We ran DFT-PBEsol on Al2PAs (space group Pmn21) (remark: without LO-TO splitting) and found that its highest optical phonon frequency at Γ is 440 cm⁻¹. When LaLu2TaO7 (space group Cmcm) is calculated with SevenNet-0+D3(BJ) (machine-learned potential) (remark: without LO-TO splitting), the highest optical phonon frequency at Γ is 815 cm⁻¹. We ran DFT-PBEsol on KLiTeBr4Cl2 (space group C2, no. 5) (remark: without LO-TO splitting) and found that its highest optical phonon frequency at Γ is 285 cm⁻¹. We ran DFT-PBEsol on PbHg2SSe2 (space group Cmc21, no. 36) (remark: without LO-TO splitting) and found that its highest optical phonon frequency at Γ is 251 cm⁻¹. When Ni2AgCu3 (space group P4/mmm, no. 123) is calculated with DFT-PBEsol (remark: without LO-TO splitting), the highest optical phonon frequency at Γ is 275 cm⁻¹. When Zn2GePbAs4 (space group I-42m, no. 121) is calculated with MACE-MPA-0 (machine-learned potential) (remark: without LO-TO splitting), the highest optical phonon frequency at Γ is 244 cm⁻¹. When Tl4MoS4 (space group P-43m, no. 215) is calculated with MACE-MPA-0 (machine-learned potential) (remark: without LO-TO splitting), the highest optical phonon frequency at Γ is 339 cm⁻¹. When TiPtRu2Si4 (space group Pm, no. 6) is calculated with MACE-MPA-0 (machine-learned potential) (remark: without LO-TO splitting), the highest optical phonon frequency at Γ is 361 cm⁻¹. When BeMg4S5 (space group R3m, no. 160) is calculated with PET-OMat-S (machine-learned potential) (remark: without LO-TO splitting), the highest optical phonon frequency at Γ is 592 cm⁻¹. We ran PET-OMat-S+D3(BJ) (machine-learned potential) on PbH3Cl (space group Cmc21, no. 36) (remark: without LO-TO splitting) and found that its highest optical phonon frequency at Γ is 1814 cm⁻¹. When MgPb2SeTe2 (space group Immm, no. 71) is calculated with DFT-r2SCAN (remark: without LO-TO splitting), the highest optical phonon frequency at Γ is 206 cm⁻¹. We ran PET-OMAD-S (machine-learned potential) on HgSnSTe (space group P2/m, no. 10) (remark: without LO-TO splitting) and found that its highest optical phonon frequency at Γ is 177 cm⁻¹. When Al7PAs4Sb2 (space group R3m, no. 160) is calculated with DFT-PBEsol (remark: without LO-TO splitting), the highest optical phonon frequency at Γ is 428 cm⁻¹. When NaLiNb2Se4 (space group P-3m1) is calculated with PET-OMat-S (machine-learned potential) (remark: without LO-TO splitting), the highest optical phonon frequency at Γ is 314 cm⁻¹. We ran DFT-PBEsol on AgBiS (space group P1, no. 1) (remark: without LO-TO splitting) and found that its highest optical phonon frequency at Γ is 261 cm⁻¹. When TiMnCoSn (space group F-43m, no. 216) is calculated with BEEF-vdW (remark: without LO-TO splitting), the highest optical phonon frequency at Γ is 260 cm⁻¹. When NbRu4Ge3 (space group I4/mmm, no. 139) is calculated with PET-OMat-S (machine-learned potential) (remark: without LO-TO splitting), the highest optical phonon frequency at Γ is 266 cm⁻¹. When WRu8 (space group I4/mmm) is calculated with DFT-PBEsol (remark: without LO-TO splitting), the highest optical phonon frequency at Γ is 232 cm⁻¹. We ran SevenNet-l3i5 (machine-learned potential) on FeCo3Ru4Ni6 (space group Pm, no. 6) (remark: without LO-TO splitting) and found that its highest optical phonon frequency at Γ is 325 cm⁻¹. We ran SevenNet-l3i5 (machine-learned potential) on HgZn5Te6 (space group P3m1, no. 156) (remark: without LO-TO splitting) and found that its highest optical phonon frequency at Γ is 174 cm⁻¹. We ran PET-MAD-S 1.6 (machine-learned potential) on ScPd6Pb2 (space group P-62m) (remark: without LO-TO splitting) and found that its highest optical phonon frequency at Γ is 245 cm⁻¹. When Rh4Zn3As (space group I4/mmm, no. 139) is calculated with PET-MAD-S 1.6 (machine-learned potential) (remark: without LO-TO splitting), the highest optical phonon frequency at Γ is 251 cm⁻¹. We ran SevenNet-0 (machine-learned potential) on BaNiSe2O8 (space group R-3, no. 148) (remark: without LO-TO splitting) and found that its highest optical phonon frequency at Γ is 865 cm⁻¹. We ran PET-OMAD-S (machine-learned potential) on Cu2ZnHfS4 (space group P-42m) (remark: without LO-TO splitting) and found that its highest optical phonon frequency at Γ is 381 cm⁻¹. We ran MACE-MPA-0 (machine-learned potential) on Ni5Al4Ge (space group P4/mmm, no. 123) (remark: without LO-TO splitting) and found that its highest optical phonon frequency at Γ is 345 cm⁻¹. When C32H30O8S2 (space group P-1, no. 2) (at 0.5 GPa) is calculated with PET-OMAD-S+D3(BJ) (machine-learned potential) (remark: without LO-TO splitting), the highest optical phonon frequency at Γ is 3115 cm⁻¹. We ran PET-MAD-S 1.6 (machine-learned potential) on ZnPb4SSe4 (space group I4/m, no. 87) (remark: without LO-TO splitting) and found that its highest optical phonon frequency at Γ is 204 cm⁻¹. We ran PET-OMat-S (machine-learned potential) on Ca2RhZnO6 (space group C2/m) (remark: without LO-TO splitting) and found that its highest optical phonon frequency at Γ is 649 cm⁻¹. We ran DFT-HSE06 on Fe3As (space group Pm-3m, no. 221) (remark: without LO-TO splitting) and found that its highest optical phonon frequency at Γ is 283 cm⁻¹. When KSc2I6 (space group P-31m, no. 162) is calculated with PET-OMat-S (machine-learned potential) (remark: without LO-TO splitting), the highest optical phonon frequency at Γ is 220 cm⁻¹. When Pb2HgSnTe4 (space group R3m, no. 160) is calculated with PET-OMAD-S (machine-learned potential) (remark: without LO-TO splitting), the highest optical phonon frequency at Γ is 125 cm⁻¹. When CsMg3ZnBiAs2 (space group Pmm2, no. 25) is calculated with PET-OMat-S (machine-learned potential) (remark: without LO-TO splitting), the highest optical phonon frequency at Γ is 285 cm⁻¹.